Computed values

Sr5GeAs2 [C2/c], spin polarisation off
functional: r²SCAN
computed least direct gap: 0.09 eV